DFT results

KNa₂AgO₂ (I4/mmm, tetragonal) by MACE-MPA-0 (machine-learned potential) -> lowest optical phonon at the zone centre (negative if imaginary) 79.17 cm⁻¹